First-principles data

SbAsSe3 [#144]; r2SCAN+rVV10; density ρ: 5.07 g/cm³; energy relative to competing phases: 56 meV atom⁻¹; energy of cohesion: 2.95 eV per atom
LuNbO3 [#148]; r²SCAN; density ρ: 7.71 g/cm³; energy relative to competing phases: 116 meV atom⁻¹; energy of cohesion: 6.99 eV per atom
Pb2ZrMoO6 [#5]; r2SCAN+U; density ρ: 8.29 g/cm³; energy relative to competing phases: 35 meV atom⁻¹
HgNi2O3 [#166]; r2SCAN+U; density ρ: 8.82 g/cm³; energy relative to competing phases: 24 meV atom⁻¹
SbAs [#166]; r²SCAN; density ρ: 6.04 g/cm³; energy relative to competing phases: 10 meV atom⁻¹; energy of cohesion: 2.70 eV per atom; total DOS at the Fermi energy: 0.09 per eV per atom; vs experimental value: SbAs (hexagonal, R-3m): density = 6 g/cm³ (298 K)
SrFe2O5 [#15]; r2SCAN+U; density ρ: 4.66 g/cm³; energy relative to competing phases: 139 meV atom⁻¹
NaBO2 [R-3c]; r²SCAN; density ρ: 2.54 g/cm³; energy relative to competing phases: -27 meV atom⁻¹; energy of cohesion: 5.67 eV per atom; vs experimental value: density = 2.46 g/cm³ (298 K)
Mg3GeO5 [Pmma]; r²SCAN; density ρ: 4.08 g/cm³; energy relative to competing phases: 51 meV atom⁻¹; energy of cohesion: 5.19 eV per atom
NiScGa2S5 [#160]; r2SCAN+rVV10; density ρ: 3.74 g/cm³; energy relative to competing phases: 46 meV atom⁻¹; energy of cohesion: 4.50 eV per atom; total DOS at the Fermi energy: 0.24 per eV per atom
Hf2PNSe [#166]; r2SCAN+rVV10; density ρ: 8.80 g/cm³; energy relative to competing phases: 46 meV atom⁻¹; energy of cohesion: 6.49 eV per atom; total DOS at the Fermi energy: 0.09 per eV per atom
Ta3WCoNi3B4 [#6]; r²SCAN; density ρ: 13.07 g/cm³; energy relative to competing phases: 0 meV atom⁻¹; energy of cohesion: 6.87 eV per atom; total DOS at the Fermi energy: 0.13 per eV per atom
Rb2N2Cl [#47]; r²SCAN; density ρ: 2.69 g/cm³; energy of cohesion: 3.43 eV per atom
CuPt2ScO6 [Cmmm]; r²SCAN; density ρ: 8.76 g/cm³; energy relative to competing phases: 117 meV atom⁻¹; energy of cohesion: 5.01 eV per atom; total DOS at the Fermi energy: 0.23 per eV per atom
Mg3O2 [#156]; r²SCAN; density ρ: 2.29 g/cm³; energy relative to competing phases: 282 meV atom⁻¹; energy of cohesion: 4.26 eV per atom; total DOS at the Fermi energy: 0.11 per eV per atom
Al2Sn3N4 [#156]; r2SCAN+rVV10; density ρ: 5.08 g/cm³; energy relative to competing phases: 63 meV atom⁻¹; energy of cohesion: 4.81 eV per atom; total DOS at the Fermi energy: 0.16 per eV per atom
GeSbAsSe5 [#160]; r2SCAN+rVV10; density ρ: 5.74 g/cm³; energy relative to competing phases: 97 meV atom⁻¹; energy of cohesion: 3.08 eV per atom; total DOS at the Fermi energy: 0.49 per eV per atom